Within r2SCAN+rVV10 shifted to the HSE06 gap, UAg₂LiCl₈ (#10) is found to have a calculated absorption onset relative to the band gap of 0.00 eV, a photon energy at which the direct absorption coefficient reaches 10 μm⁻¹ of 2.00 eV, an optical absorption coefficient for vertical transitions at a wavelength of 589 nm of 9.8 per μm and an ideal solar conversion efficiency of a 0.5 micron thick PV cell without phonon-assisted absorption of 26.9 %.
ScBi₂TlO₆ (#146) was studied in r2SCAN, where its average Bader volume per Tl atom equals 16.0 Å3, its average Bader volume per Bi atom equals 19.2 Å3, its average Bader volume per Sc atom equals 8.7 Å3 and its average Bader volume per O atom equals 13.9 Å3.